First-principles data

Crystal; Functional; Remark; Result
interface between Os₃Pt and SiO₂; r2SCAN with HSE06 band edges; "a learned potential made the glass; doubtful"; p-type Schottky barrier height 4.489 eV
interface between Tc₃Ni and Al₂O₃; r2SCAN with HSE06 band edges; "a learned potential made the glass; doubtful"; p-type Schottky barrier height 4.052 eV
interface between largely disordered PbY and Al₂O₃, interfacial oxygen 2 nm⁻²; r2SCAN with HSE06 band edges; "a learned potential made the glass; doubtful"; p-type Schottky barrier height 4.751 eV
GaN covered by Al₀.₆Y₀.₄O₁.₅; r2SCAN with hybrid band edges; a learned potential made the glass; barrier height for holes going from GaN to Al₀.₆Y₀.₄O₁.₅ 1.436 eV
4H-SiC covered by Ba₀.₆Ti₀.₄O₁.₄; r2SCAN with hybrid band edges; a learned potential made the glass; barrier height for holes going from 4H-SiC to Ba₀.₆Ti₀.₄O₁.₄ 2.13 eV
interface between crystalline Mo and HfO₂, interfacial oxygen 2 nm⁻²; r2SCAN with HSE06 band edges; "a learned potential made the glass; doubtful"; p-type Schottky barrier height 3.744 eV
interface between crystalline Ir and HfO₂, interfacial oxygen 4.5 nm⁻²; r2SCAN with HSE06 band edges; "a learned potential made the glass; doubtful"; p-type Schottky barrier height 2.113 eV
crystalline PtW on amorphous HfSiO4 with 4.5 O/nm² between them; r2SCAN with HSE06 band edges; "a learned potential made the glass; doubtful"; p-type Schottky barrier height 3.651 eV
interface between crystalline W₃TaC₄ and HfO₂; r2SCAN with HSE06 band edges; "a learned potential made the glass; doubtful"; p-type Schottky barrier height 3.902 eV
interface between crystalline NbW and Al₂O₃, interfacial oxygen 2 nm⁻²; r2SCAN with HSE06 band edges; "a learned potential made the glass; doubtful"; p-type Schottky barrier height 4.025 eV
interface between crystalline V₃TaC₄ and ZrO₂, interfacial oxygen 4.5 nm⁻²; r2SCAN with HSE06 band edges; "a learned potential made the glass; doubtful"; p-type Schottky barrier height 3.986 eV
interface between crystalline Cu and ZrO₂, interfacial oxygen 2 nm⁻²; r2SCAN with HSE06 band edges; "a learned potential made the glass; doubtful"; p-type Schottky barrier height 2.927 eV